DFT results

- Fe3Co4Si (P4/mmm): PBEsol density of states within about 0.4 eV of the Fermi energy 0.861 states/eV per atom, spin polarization ratio near the Fermi energy -51.55 %, max. atomic spin moment m_s 2.709 μ_B
- Ag3Ni3Sc5Mg (Imm2): r2SCAN formation energy from the elements -0.30 eV/atom